[DFT-r2SCAN] Sc5Sn (Cmmm, No. 65): mass per unit volume = 4.01 g/cm^3, energy above the convex hull of competing phases = 39 meV atom⁻¹, energy of cohesion = 4.20 eV per atom, electronic density of states at the Fermi level N(EF) = 0.79 per eV per atom
[r²SCAN+U] β-CrPO4: mass per unit volume = 3.94 g/cm^3, energy above the convex hull of competing phases = -36 meV atom⁻¹
[DFT-r2SCAN] RbSc2Cl6 (C2/m, No. 12): mass per unit volume = 2.35 g/cm^3, energy above the convex hull of competing phases = 5 meV atom⁻¹, energy of cohesion = 4.21 eV per atom
[DFT-r2SCAN] tetragonal VIr: mass per unit volume = 14.71 g/cm^3, energy above the convex hull of competing phases = 42 meV atom⁻¹, energy of cohesion = 6.44 eV per atom, electronic density of states at the Fermi level N(EF) = 0.78 per eV per atom
[DFT-r2SCAN] Na5GaGe2 (P2_1/m, No. 11): mass per unit volume = 2.62 g/cm^3, energy above the convex hull of competing phases = -32 meV atom⁻¹, energy of cohesion = 2.20 eV per atom
[DFT-r2SCAN] AgHf4N3 (R-3m, No. 166): mass per unit volume = 12.98 g/cm^3, energy of cohesion = 6.75 eV per atom, electronic density of states at the Fermi level N(EF) = 0.21 per eV per atom
[DFT-r2SCAN] Sm2Cu2Tl (P4/mbm): mass per unit volume = 9.45 g/cm^3, energy above the convex hull of competing phases = 15 meV atom⁻¹, electronic density of states at the Fermi level N(EF) = 0.70 per eV per atom
[DFT-r2SCAN] Tb2Ta2C3 (R-3m, No. 166): mass per unit volume = 11.16 g/cm^3, electronic density of states at the Fermi level N(EF) = 0.332 per eV per atom
[r²SCAN+rVV10] In2GeSe (I-42d, No. 122): mass per unit volume = 5.42 g/cm^3, energy above the convex hull of competing phases = 13 meV atom⁻¹, energy of cohesion = 3.32 eV per atom
[DFT-r2SCAN] VZn2Al (P4/mmm), no spin: mass per unit volume = 6.31 g/cm^3, energy of cohesion = 3.00 eV per atom, electronic density of states at the Fermi level N(EF) = 0.283 per eV per atom
[r²SCAN+rVV10] Cd2AuAlSe4 (I-42m, No. 121): mass per unit volume = 6.09 g/cm^3, energy above the convex hull of competing phases = 70 meV atom⁻¹, energy of cohesion = 3.26 eV per atom
[DFT-HSE06] ZrTiInN (P-3m1, No. 164): mass per unit volume = 7.05 g/cm^3, energy above the convex hull of competing phases = 26 meV atom⁻¹
[DFT-r2SCAN] CeCu2Si (Cmcm, No. 63): mass per unit volume = 6.83 g/cm^3, energy above the convex hull of competing phases = 50 meV atom⁻¹, energy of cohesion = 4.53 eV per atom, electronic density of states at the Fermi level N(EF) = 0.76 per eV per atom
[r²SCAN+rVV10] Ag16AuSn7Te8S16 (Cm, No. 8): mass per unit volume = 5.63 g/cm^3, energy above the convex hull of competing phases = 94 meV atom⁻¹, energy of cohesion = 3.27 eV per atom, electronic density of states at the Fermi level N(EF) = 0.16 per eV per atom
[r²SCANh] MgZn7(O2)8 (R-3): mass per unit volume = 5.36 g/cm^3, energy above the convex hull of competing phases = 213 meV atom⁻¹
[DFT-r2SCAN] cubic Na3SbSe4: mass per unit volume = 3.99 g/cm^3, energy above the convex hull of competing phases = -5 meV atom⁻¹, energy of cohesion = 2.87 eV per atom
[DFT-r2SCAN] Fe3Pt4Ga (P4/mmm): mass per unit volume = 14.97 g/cm^3, energy above the convex hull of competing phases = 24 meV atom⁻¹, energy of cohesion = 5.35 eV per atom, electronic density of states at the Fermi level N(EF) = 0.48 per eV per atom
[DFT-r2SCAN] NdNi2Si (Cmcm, No. 63): mass per unit volume = 7.26 g/cm^3, energy above the convex hull of competing phases = 15 meV atom⁻¹, electronic density of states at the Fermi level N(EF) = 0.68 per eV per atom
[DFT-r2SCAN] bcc Fe: mass per unit volume = 7.88 g/cm^3, energy above the convex hull of competing phases = 0 meV atom⁻¹, energy of cohesion = 4.66 eV per atom, electronic density of states at the Fermi level N(EF) = 0.73 per eV per atom [observed: density 7.86 g/cm³ (bc cubic, 293 K), cohesive energy 4.29 eV per atom (α)]
[DFT-r2SCAN] In24VSi11S36 (P1, No. 1): mass per unit volume = 3.68 g/cm^3, energy above the convex hull of competing phases = 98 meV atom⁻¹, energy of cohesion = 3.64 eV per atom
[DFT-r2SCAN] Rb2NaYCl6 (Fm-3m, No. 225): mass per unit volume = 2.73 g/cm^3, energy above the convex hull of competing phases = 13 meV atom⁻¹, energy of cohesion = 3.87 eV per atom
[DFT-r2SCAN] BaAl2Ti2O8 (P-3, No. 147): mass per unit volume = 3.24 g/cm^3, energy above the convex hull of competing phases = 60 meV atom⁻¹, energy of cohesion = 6.48 eV per atom
[DFT-r2SCAN] ReMnIr6 (P-6m2, No. 187): mass per unit volume = 20.52 g/cm^3, energy above the convex hull of competing phases = 12 meV atom⁻¹, energy of cohesion = 6.92 eV per atom, electronic density of states at the Fermi level N(EF) = 0.69 per eV per atom
[r²SCAN+rVV10] Sc2NiSi (P2_1/m, No. 11): mass per unit volume = 4.23 g/cm^3, energy above the convex hull of competing phases = 40 meV atom⁻¹, energy of cohesion = 5.25 eV per atom, electronic density of states at the Fermi level N(EF) = 0.19 per eV per atom